Simulation summary

potarite (PdHg), (110) facet by r2SCAN meta-GGA -> surface formation energy 0.89 J/m^2
(110) SrRhGa surface (space group P213) by r2SCAN+rVV10 (remark: perhaps lowered by a distortion) -> surface formation energy 0.99 J/m^2
(001) LaNb3Mo surface (space group P4/nmm) by DFT (PBE) -> surface formation energy 0.54 J/m^2
(110) WTc2Si surface (space group Fm-3m) by r2SCAN+rVV10 -> surface formation energy 3.11 J/m^2
La3Mg3Ni2Au (space group P-62m), (20-21) surface, no spin by r2SCAN meta-GGA -> surface formation energy 0.94 J/m^2
(01-11) BaGaGeH surface (space group P3m1) by r2SCAN+rVV10 (remark: may be polar) -> surface formation energy 1.01 J/m^2
Ba5Si3 (space group I4/mcm), (112) surface by r2SCAN+rVV10 -> surface formation energy 0.55 J/m^2
(010) Li2BaLaGe3 surface (space group Cmcm) by DFT (PBE) -> surface formation energy 0.68 J/m^2
CsPd2Pb3 (space group P-6m2), (10-11) surface by r2SCAN+rVV10 -> surface formation energy 0.40 J/m^2
(0001) Ho2RhSi3 surface (space group P63/mmc) by r2SCAN meta-GGA -> surface formation energy 1.86 J/m^2
(0001) Ca3Co2Al4Si7 surface (space group P-3m1), spin-unpolarized by r2SCAN meta-GGA -> surface formation energy 1.03 J/m^2
ThRu2Ge2 (space group I4/mmm), (001) surface, another cut by r2SCAN meta-GGA -> surface formation energy 1.36 J/m^2